Computed values

| Formula | Space group | System | Method | Remark | Result |
|---|---|---|---|---|---|
| α-Al2O3 | R-3c | Mo on Al's site, charge +1, spin 1, about C1 symmetry, nucleus: Mo with 6 O at 1.94 to 2.05 Å, part of the defect and with the most spin | PBEsol on HSE06 geometries | - | site spin magnetisation (Voronoi-cell integration) 1.498 electrons |
| zinc-blende InP | F-43m | In on P's site, charge +1, spin 3/2, about Td symmetry, nucleus: In with 4 In at 2.84 to 2.85 Å, part of the defect and with the most spin | r²SCAN on HSE06 geometries | - | site spin magnetisation (Voronoi-cell integration) 0.886 electrons |
| cubic GaAs | - | interstitial Pt atom (Pt_i), charge +1, spin 1/2, about C1 symmetry, nucleus: Pt with 3 As at 2.36 to 2.62 Å and 3 Ga at 2.43 to 2.73 Å, part of the defect, 2.36 Å from the atom with the most spin | r²SCAN on HSE06 geometries | - | site spin magnetisation (Voronoi-cell integration) 0.153 electrons |
| 4H-SiC | P63mc | interstitial Au, 4H polytype, charge +2, spin 1/2, about Cs symmetry, nucleus: Si with 4 C at 1.84 to 1.90 Å, 1 Au at 2.31 Å and 5 Si at 2.40 to 2.49 Å, part of the defect, 3.72 Å from the atom with the most spin | r²SCAN on HSE06 geometries | - | site spin magnetisation (Voronoi-cell integration) 0.021 electrons |
| baddeleyite-type HfO2 | - | F–In defect pair (F_O–In_Hf), charge +1, spin 1/2, on the O site with 3 Hf at a mean 2.08 Å, about C1 symmetry, nucleus: Hf with 7 O at 2.04 to 2.26 Å, 2.26 Å from the atom with the most spin | HSE06 | - | site spin magnetisation (Voronoi-cell integration) -0.011 electrons; p-orbital spin population in the atom's PAW sphere -0.001 electrons; integrated d spin density inside the atomic PAW sphere -0.010 electrons |
| monoclinic ZrO2 | - | La–Ta defect pair (La_Zr–Ta_Zr), charge +1, spin 1/2, about C1 symmetry, nucleus: Zr with 7 O at 2.01 to 2.38 Å, 2.22 Å from the atom with the most spin | r²SCAN on HSE06 geometries | a lower, rearranged state exists | site spin magnetisation (Voronoi-cell integration) -0.001 electrons |
| rutile SnO2 | - | Zn–H defect pair (Zn_Sn–H_i), charge 0, spin 1/2, about C1 symmetry, nucleus: Sn with 6 O at 2.01 to 2.07 Å, 4.72 Å from the atom with the most spin | r²SCAN on HSE06 geometries | - | site spin magnetisation (Voronoi-cell integration) -0.001 electrons |
| diamond cubic Si | No. 227 | Zn–Co defect pair (Zn_Si–Co_i), charge -1, spin 1, about C3v symmetry, nucleus: Si with 3 Si at 2.34 Å, 1 Zn at 2.43 Å and 1 Co at 2.65 Å, 2.65 Å from the atom with the most spin, mean of 3 alike | r²SCAN on HSE06 geometries | - | site spin magnetisation (Voronoi-cell integration) 0.031 electrons |
| C | No. 227 | substitutional Ag dopant (Ag_C), charge +2, spin 1/2, about C3v symmetry, nucleus: C with 3 C at 1.47 to 1.50 Å and 1 Ag at 1.90 Å, 3.16 Å from the atom with the most spin, mean of 3 alike | r²SCAN on HSE06 geometries | - | site spin magnetisation (Voronoi-cell integration) 0.036 electrons |
| zinc blende GaP | No. 216 | Mg–Zn defect pair (Mg_Ga–Zn_Ga), charge -1, spin 1/2, about Cs symmetry, nucleus: P with 3 Ga at 2.34 to 2.36 Å and 1 Zn at 2.40 Å, 3.68 Å from the atom with the most spin | PBEsol on HSE06 geometries | probably depends on the cell's size | site spin magnetisation (Voronoi-cell integration) 0.097 electrons |
| low quartz (SiO2) | - | As–Sn defect pair (As_Si–Sn_Si), charge 0, spin 1/2, about C1 symmetry, nucleus: Sn with 4 O at 1.90 to 1.93 Å, part of the defect, 3.25 Å from the atom with the most spin | PBEsol on HSE06 geometries | this charge is never the stable one | site spin magnetisation (Voronoi-cell integration) 0.003 electrons |
| zinc-blende SiGe | F-43m | Pd on Si's site, an ordered alloy, charge -1, spin 1/2, about C1 symmetry, nucleus: Ge with 4 Si at 2.40 to 2.41 Å, 6.13 Å from the atom with the most spin | HSE06 | not the lowest state that a search found; the ground state is unsure; sensitive to the k-mesh | site spin magnetisation (Voronoi-cell integration) 0.029 electrons; integrated s spin density inside the atomic PAW sphere 0.004 electrons; p-orbital spin population in the atom's PAW sphere 0.015 electrons; integrated d spin density inside the atomic PAW sphere 0.001 electrons |